First-principles data

## orthorhombic PbSn$_{3}$Ge$_{4}$ [Amm2, #38]
SevenNet-0 (machine-learned potential) results
lowest zone-centre optic mode frequency (negative when imaginary): 29.10 cm⁻¹

## GeSi7 [Pm], -2.4% uniaxial strain along [001]
Tersoff (force field) results
lowest zone-centre optic mode frequency (negative when imaginary): 134.7 cm⁻¹

## rhombohedral InGaSe$_{3}$ [R32, #155]
LDA results
lowest zone-centre optic mode frequency (negative when imaginary): 46.91 cm⁻¹

## tetragonal RuNiAl$_{2}$ [P4/mmm, #123], uniaxially strained by -1.5% along [100]
PBEsol results
lowest zone-centre optic mode frequency (negative when imaginary): 169.2 cm⁻¹

## cubic Sc$_{3}$La [Fm$\bar{3}$m, #225]
r2SCAN results
lowest zone-centre optic mode frequency (negative when imaginary): 105.5 cm⁻¹

## hexagonal ordered W$_{0.5}$Mo$_{0.5}$N [P6$_{3}$/mmc, #194], (0001) biaxial strain, ε = -1.5%
PBE results
lowest zone-centre optic mode frequency (negative when imaginary): 78.18 cm⁻¹

## hexagonal HfAgSn [P$\bar{6}$2m, #189]
PET-OMAD-S (machine-learned potential) results
lowest zone-centre optic mode frequency (negative when imaginary): 45.32 cm⁻¹

## hexagonal ThZn$_{2}$ [P6/mmm, #191], under +1.2% shear between [1$\bar{1}$00] and [11$\bar{2}$0]
PET-MAD-S 1.6 (machine-learned potential) results
lowest zone-centre optic mode frequency (negative when imaginary): 98.25 cm⁻¹